Simulation summary

RPBE run on Ge, substitutional boron next to substitutional arsenic, at the measured lattice, charge 0, C3v symmetry, local vibrational mode: the 2nd highest of 2 finished: harmonic mode frequency ω (64-site supercell, Brillouin zone sampled at one point) = 476 cm⁻¹